First-principles data

With optPBE-vdW, we obtain for Ba3SrH6Br2 [Cm] (remark: doubtful) an electron band mass of 0.57 m_e. With SG4, we obtain for orthorhombic CdPbSe2 [Pmc21] an electron band mass of 0.45 m_e. Calculations on rhombohedral AgCl5K4 [R-3m] with DFT (r2SCAN) yield an electron band mass of 0.65 m_e. With TASK, we obtain for HfSi2GeO8 [Cmmm] (remark: doubtful) an electron band mass of 0.71 m_e. Calculations on orthorhombic Ba2O18PbV6 [C222] with vdW-DF2 yield an electron band mass of 2.85 m_e. Calculations on rhombohedral Mg2Pb3S5 [R-3m] with rMS-RPBEl yield an electron band mass of 0.33 m_e. With DFT (PBEsol), we obtain for tetragonal Ag2BInSe4 [I-4] an electron band mass of 0.07 m_e. Calculations on orthorhombic BaCdMgTe3 [Cmcm] with r2SCAN+D3(BJ)-ATM yield an electron band mass of 0.29 m_e. With DFT (r2SCAN), we obtain for orthorhombic Cu2HgS2Se2Si [Fmm2] an electron band mass of 0.14 m_e. Calculations on rhombohedral CuTe2Y [R3m] with WC (remark: doubtful: the gap is so narrow that the bands may be inverted) yield an electron band mass of 2.74 m_e. With TPSS, we obtain for beta-CN2Sr [R-3m] an electron band mass of 0.59 m_e. Calculations on hexagonal AsBaLi [P63/mmc] with DFT (LDA) yield an electron band mass of 0.33 m_e. Calculations on SrMg2P2O8 [R-3] with DFT (PBEsol) yield an electron band mass of 0.43 m_e. With DFT (r2SCAN), we obtain for tetragonal Cl5Cs2Ga [I4mm] an electron band mass of 0.70 m_e. Calculations on LaNiBi [F-43m] with WC yield an electron band mass of 0.47 m_e. With rev-vdW-DF2, we obtain for monoclinic ordered BaSe0.2S0.6Te0.2 [Cm] (remark: doubtful) an electron band mass of 0.41 m_e. Calculations on orthorhombic Rb3S2Se2Ta [Fmm2] with EV93 yield an electron band mass of 1.15 m_e. With DFT (PBEsol), we obtain for Pb4CdSe2Te3 [R3m] an electron band mass of 0.16 m_e. With DFT (LDA), we obtain for monoclinic Ca3CdCl4F4 [Pm] an electron band mass of 0.60 m_e. Calculations on MgCaZn3Te5 [Imm2] with r2SCAN+D3(BJ) yield an electron band mass of 0.17 m_e. With DFT (r2SCAN), we obtain for PbMg2SeTe2 [Cm] an electron band mass of 0.63 m_e. With DFT (r2SCAN), we obtain for monoclinic ordered SrTi0.5Zr0.5O3 [C2/m] (remark: doubtful) an electron band mass of 0.76 m_e. Calculations on Tl2GeClBr3 [Immm] with DFT (r2SCAN) yield an electron band mass of 0.16 m_e. Calculations on trigonal CdMg3Se6Zn2 [P3m1] with DFT (LDA) yield an electron band mass of 0.12 m_e.